DFT results

A neutral Mo vacancy (site 1 of 2) in Mo3VTe8 [P-6m2] (36-atom cell, from the pure elements) was studied in LDA (remark: doubtful: it includes the strain energy of another functional's geometry), where its E_form equals 3.48 eV. Within r²SCAN, H_i× in MgAuIn [P-62m] (27 atoms per supercell) is found to have a density of states within about 0.4 eV of the Fermi energy of 0.297 states/eV per atom. a (110)-oriented polar orthorhombic zirconia surface (10.9 Å thin film) was studied in HSE, where its ionization energy equals 6.59 eV. Within LDA, TlCuBiCl6 [C2] is found to have a net spin moment of 0.11 μ_B/atom. Within HSE, BaPt2CuGa4 [R-3m] is found to have a density of states within about 0.4 eV of the Fermi energy of 0.349 states/eV per atom. Sr3STeSe [P2/m] was studied in r²SCAN, where its Debye temperature from elastic constants equals 264.0 K. Ge_Se in 2H-niobium diselenide (1 out of 16) was studied in LDA (remark: doubtful: it includes the strain energy of another functional's geometry), where its energy of substitution equals 2.46 eV. Within HSE, the (001) surface of IrBiTe [P213] (16.3 Å film) is found to have a theoretical bandgap energy of 0.59 eV. a (100)-oriented LaBiO2Te surface [I4mm] (8.1 Å thin film) was studied in r²SCAN+D4, where its CBM depth below vacuum equals 2.21 eV. Ag_Sb× (site 2 of 2) in AgSbTe2 (silver antimony telluride) [P-3m1] (36 atoms per supercell) was studied in r²SCAN+SOC, where its density of states within about 0.4 eV of the Fermi energy equals 0.417 states/eV per atom. Within HSE, V_Ge× (next to 6 Pt and 2 Si) in Pt7PdGe2Si6 [Pm] (supercell size: 32 atoms, reference: pure elements) (remark: doubtful: it includes the strain energy of another functional's geometry) is found to have an E_form of 0.82 eV. Within rev-vdW-DF2, Pd14CuBi [Amm2] is found to have a density of states within about 0.4 eV of the Fermi energy of 1.355 states/eV per atom.